Calculated properties

wurtzite AlN in P63mc, (v(N)–Li(Al)) defect complex, charge -2, spin 1/2, about Cs symmetry, nucleus: N with 3 Al at 1.83 Å and 1 Li at 2.02 Å, 4.87 Å from the atom with the most spin
functional: hybrid DFT (HSE06)
p-projected spin magnetization within the atom's PAW sphere: 0.003 electrons

fluorinated (-111) surface of monoclinic ZrO2 with 18.0 F atoms per nm², reaction Zr* + 4 F* + 2 Sn(acac)2(g) → Zr vacancy + ZrF2(acac)2(g) + 2 SnF(acac)(g) at a top Zr atom (originally bonded to 6 F; already out on the surface, 6.4 Å from its lattice site), rebuilt surface, 1.33 nm² simulation cell
functional: HSE06-D3(BJ)//r2SCAN+rVV10
remark: r2SCAN+rVV10 missed its lab check on which materials etch; the last uptake includes an O atom's return to its site; the surface has many rebuilt forms, and lower ones may exist; the surface is metastable, as it has a lower form
overall reaction energy per atom removed: 1.58 eV

amorphous In-Zn oxide (In:Zn = 5:1), O atom (bonded to 4 In; 2.94 Å from the defect) at an O vacancy holding one H (charge +1; as H on metal; the missing O was bonded to 4 In; nearest metals In at 2.0 Å, In at 2.3 Å, In at 2.5 Å, In at 2.9 Å and Zn at 3.4 Å)
functional: DFT (r2SCAN)
remark: not checked against measurements; a learned potential made the glass; without the cell's charged background, about 0.2 eV higher per unit of positive charge; with the core hole its sign may differ
initial-state O 1s core-level shift (CLS) from the mean O binding energy in the defect-free film: 0.56 eV
initial-state ΔBE(O 1s) vs. the same atom without the defect: 0.04 eV

pristine Rh(111), Ni atom (in C3NiO3; bonded to 3 C, and to 3 Rh of the surface) of the adsorbed product of the step Ni(CO)4 → Ni(CO)3* + CO*, at a coverage of 1.01/nm²
functional: PBEsol ΔSCF on r2SCAN+rVV10 geometries
remark: not checked against measurements; the product may have lower forms; less sure for a transition metal in a compound
XPS chemical shift of Ni 2p3/2 vs. Ni bonded to 4 C in Ni(CO)4(g) (adsorbate-free surface work function added): -3.44 eV

tetragonal NbAs in I41md, freestanding (112) thin film (t = 1.13 nm), 10 atomic planes, different top and bottom terminations (top: Nb), ordered array of 3.2 H adatoms per nm² on the upper surface
functional: PBEsol + non-self-consistent spin-orbit coupling on rescaled r2SCAN geometries
remark: functionals differ widely on its moments
density of states at the Fermi energy per conductor atom: 0.629 states/(eV atom)

amorphous Hf2Si2O5N2, reaction Si-N + HBr → Si-Br + H-N of one molecule with one Si-N bond, at one 1.72 Å bond picked as typical, with the attacked Si bonded to 2 O and 2 N, and the leaving N to 3 Si at angles of 109° and 128° to the bond, in the product
functional: r2SCAN+rVV10
remark: a learned potential made the glass; other bonds change too; the molecule splits at another bond first; the attacked bond doesn't fully break
Si–N distance (attacked atom to leaving atom): 1.88 angstrom
Si(attacked)–Br(molecule) distance: 2.48 angstrom
r(Br_mol···H_transferred): 3.79 angstrom
internuclear distance r from the migrating H to the leaving-group N: 1.05 angstrom

amorphous ternary oxide containing indium and gallium in a mole ratio of 1 to 2, Ga atom (bonded to 4 O; 3.10 Å from the defect) at interstitial H (charge +1; as a hydroxyl; nearest metals Ga at 2.5 Å, In at 2.6 Å, Ga at 2.6 Å, In at 2.7 Å and In at 2.9 Å)
functional: DFT (r2SCAN)
remark: such values missed their lab check; a learned potential made the glass
NQCC C_Q for Ga-71: -21.9 MHz
η (EFG): 0.34

step ZrF2* + H* → ZrF* + HF* on ZrSi2(021) in the setting with c < a < b, Si-terminated
functional: rev-vdW-DF2
remark: this method missed its lab check; the saddle is only one stage's, and another may be higher; DFT didn't follow the whole path
activation energy relative to the separately adsorbed reactants: 2.07 eV

α-Ge, Ru(Ge), at the measured lattice, charge -1, spin 1/2, about C3v symmetry, nucleus: Ge with 4 Ge at 2.44 to 2.45 Å, 6.1 Å from the atom with the most spin, mean of 3 alike
functional: DD-PBE0 on HSE06 geometries
remark: sensitive to the k-mesh; rough, as it's sensitive to the k-mesh; the isotropic part lacks core polarization
a_iso(⁷³Ge): -24.8 MHz
⁷³Ge dipolar hyperfine constant T (A∥ = a_iso + 2T): -0.44 MHz

RhAl in Pm-3m, Li migration by the vacancy mechanism, on Rh's site, paired with a vacancy of Rh
functional: optB86b-vdW on r2SCAN geometries
remark: not checked against measurements; an upper bound; activation energies built on it missed their lab check
3D migration barrier: 3.33 eV
highest saddle-point energy for solute jumps, relative to the most stable solute–vacancy pair: 1.80 eV

elementary step CH3CH2I* ⟶ C2H5* + I* on a Ru(0001) surface precovered with 4-isopropyltoluene at 0.6 nm⁻², 1.59 nm² cell, cymene: p-cymene
functional: harmonic transition-state theory on r2SCAN+rVV10//rev-vdW-DF2
remark: the same calculation in rev-vdW-DF2 missed its lab check on clean surfaces' barriers
log₁₀ of the forward rate constant k_f (s⁻¹) at 200 °C: 9.0
log₁₀ of the forward rate constant k_f (s⁻¹) at 300 °C: 9.7
log₁₀ of the forward rate constant k_f (s⁻¹) at 400 °C: 10.2
lg(k_rev/s⁻¹) at 300 °C, site-normalised, unit coverages: -5.3

single W adatom on the Cu(111) surface whose outermost layer is one-quarter Co
functional: transition-state theory on r2SCAN+rVV10
remark: not checked against measurements; the adatom is metastable, as it's lower once it enters or rearranges the surface; the added element's arrangement is assumed; the prefactor is assumed, and may be tenfold off
single-path rate of place exchange between adatom and surface atom at 25 °C: 1.5e-05 s⁻¹
single-path rate of place exchange between adatom and surface atom at 100 °C: 0.066 s⁻¹
single-path rate of place exchange between adatom and surface atom at 250 °C: 1000 s⁻¹
single-path rate of place exchange between adatom and surface atom at 400 °C: 220000 s⁻¹

one adsorbed Co atom on the bare (110) surface of InAs
functional: r2SCAN+rVV10
remark: this method missed its lab check on barriers; the adatom is only metastable, as it can enter the surface; the search for paths was incomplete; the adatom is metastable, as it's lower once it enters or rearranges the surface; it may sink or react before it hops; a saddle lies slightly off the traced path; it lies within the top layers, so is no ordinary adatom
E_a for hopping along the fast-diffusion direction: 0.216 eV
second-lowest directional hopping barrier for surface diffusion: 1.145 eV

heavily copper-doped ZnTe (F-43m, 1.1×10²¹ dopant atoms/cm³ on 6.25% of the zinc sites), neutral dopant repeated periodically, cell clamped at the dopant-free r2SCAN+rVV10 lattice, SO coupling ignored
functional: LAK on r2SCAN geometries
remark: the same calculation in HSE06 missed its lab check
Moss–Burstein shift from rigid-band doping of the pure host to the same hole concentration: 0.454 eV
optical mass m_opt of the pristine host in the rigid-band approximation (RBA) at equivalent hole doping: 0.548 m0
unscreened ħω_p (undoped host, rigid bands, same hole concentration): 1.67 eV

Pd2Si in P-62m, Nb migration by the vacancy mechanism, on Pd's site, paired with a vacancy of Pd, rich limits set by the pure elements or spontaneous vacancies, ignoring other compounds
functional: optB86b-vdW on r2SCAN geometries
remark: the same calculation in r2SCAN missed its lab check; diffusion in real samples may be far faster
activation energy of diffusion with equilibrium vacancies, Pd-rich: 3.32 eV
activation energy of diffusion with equilibrium vacancies, Si-rich: 2.31 eV

a rearranged form of fluorinated α-Al2O3(1-102), with terminal F and bridging F, after adsorbing 6.6 HF per nm², 1.22 nm² cell
functional: r2SCAN+rVV10
remark: a rebuilt layer, which a real surface needn't reach
back-bond scission count per cell: 17

gaseous La(SiMe3)Cl2, name: dichloro(trimethylsilyl)lanthanum
functional: ωB97M-V//ωB97X-D3(BJ)
remark: not checked against measurements
first vertical ionization energy: 7.71 eV
adiabatic IP: 6.94 eV
electron affinity (vertical): 0.68 eV
EA (adiabatic, to the rearranged anion): 1.14 eV
VDE of the rearranged anion: 1.43 eV

adsorbed CH2OH on Mo(321) (cyclopentadienyl precoverage 2.4 nm⁻²), lateral cell area: 1.67 nm²
functional: rev-vdW-DF2
remark: this method missed its lab check on clean surfaces; the layer has a lower arrangement that the search missed; the clean surface's cell may differ in width
change in E_ads with respect to the pristine surface (positive = less strongly bound): 0.60 eV

the aqueous cleavage of the Si-N bond of Si(NHSiH3)2(NH2)-NH2 (a cluster model of silicon nitride) by water (helped by NH3), 3 further explicit waters, etchant at 1 mol/L, associative path
functional: PBE0-D3(BJ)/SMD//B3LYP-D4
remark: this method missed its lab check; in ωB97M-V/SMD it lies below a neighboring minimum, so is no barrier from that side
Gibbs free energy change from the isolated reactants to the second transition state (involving 2 H transfers) at 25 °C: 55.3 kJ/mol
Gibbs free energy of TS3 (Si-N bond cleavage) relative to the separated reactants at 25 °C: 7.3 kJ/mol

amorphous phase of In-Ga-Zn-O with 1:1:2 cation stoichiometry, O atom (bonded to 1 In, 2 Ga and 1 Zn at 1.84 to 2.32 Å), non-defective cell, melt-quench realization 8
functional: r2SCAN with semicore states
remark: such values missed their lab check; a learned potential made the glass
¹⁷O C_Q: 2.74 MHz

alpha-quartz SiO2 in P3221, (O(i)–Sn(Si)) defect complex, lowest-energy structure taken separately for each charge
functional: hybrid DFT (HSE06)
remark: the supercell may bias an open shell's anisotropy; not checked against measurements
change in defect formation energy at -1.5% volumetric strain under hydrostatic deformation, charge state +2, Fermi level at the VBM: 64 meV
change in defect formation energy at +1.5% volumetric strain under hydrostatic deformation, charge state +2, Fermi level at the VBM: -52 meV
strain-induced shift in formation energy under -2% in-plane biaxial strain on (001), q = +2, E_F = E_VBM: 124 meV
strain-induced shift in formation energy under +2% in-plane biaxial strain on (001), q = +2, E_F = E_VBM: -80 meV
E_form(ε = -1%) − E_form(ε = 0), uniaxial σ ∥ [100], q = +2, E_F = E_V, lowest-energy orientation: -19 meV
E_form(ε = +1%) − E_form(ε = 0), uniaxial σ ∥ [100], q = +2, E_F = E_V, lowest-energy orientation: -45 meV

the reaction Al(CH3)3F* → Al(CH3)3* + F* on Pt(111)
functional: harmonic transition-state theory on rev-vdW-DF2
remark: this method missed its lab check on barriers; a bond is so stretched that an adsorbate may be little more than its pieces; a lower minimum than the products' lies just after the saddle
lg(k_rev/s⁻¹) at 300 °C, site-normalised, unit coverages: 12.2

interface model of orthorhombic Hf0.5Zr0.5O2(100) on a-SiO2, O atom (bonded to 1 H at 1.01 Å, 1 Si at 1.71 Å and 1 Zr at 2.25 Å; bonded to the added H; 0.4 Å into the amorphous SiO2 from the interface) at an O vacancy with added 2 H (charge +4; 0.4 Å into the amorphous SiO2 from the interface) in a stack
functional: PBEsol ΔSCF on HSE06 geometries
remark: atoms' shifts narrowly missed their lab check; one small model of the interface; the alloy is an ordered stand-in; the passivant doesn't stay bonded at the defect; includes this model's interface dipole
O 1s core-level binding-energy shift relative to the mean line inside the defect-free orthorhombic Hf0.5Zr0.5O2: 3.35 eV
initial-state contribution to the O 1s core-level shift, referenced to the mean line in defect-free orthorhombic Hf0.5Zr0.5O2: 2.23 eV
core-hole screening contribution to the O 1s BE shift, referenced to the average over interior sites of defect-free o-Hf0.5Zr0.5O2: 1.12 eV

substrate-free TiO2 film (tetragonal rutile, P42/mnm) with (110) orientation and 6 layers of cations, 1 Si (on Ti) per 38 Å² 2×1 cell, clean faces, dopants in the first cation layer
functional: r2SCAN+rVV10
remark: not checked against measurements
average bond-vector change from doping in cation layer 1, counting from the doped side: 0.16 angstrom
average bond-vector change from doping in cation layer 2, counting from the doped side: 0.03 angstrom
average bond-vector change from doping in cation layer 3, counting from the doped side: 0.01 angstrom
average bond-vector change from doping in cation layer 4, counting from the doped side: 0.00 angstrom
average bond-vector change from doping in cation layer 5, counting from the doped side: 0.00 angstrom
average bond-vector change from doping in cation layer 6, counting from the doped side: 0.00 angstrom